Within PBEsol+SOC, SnFe2Ba3O9 (space group P-3m1, #164) is found to have a maximum atom-resolved spin moment of 3.159 μB and a maximum absolute site-resolved orbital moment m_orb of 0.016 μB.